Calculations on a vacancy of S beside a vacancy of S in the same plane in free-standing monolayer 2H-MoS2 with HSE06 yield a most stable charge state for E<sub>F</sub> at midgap of 0.00 e, a q<sub>max</sub> (stable charge states) of 0.00 e and a smallest stable q (signed) of -1 e.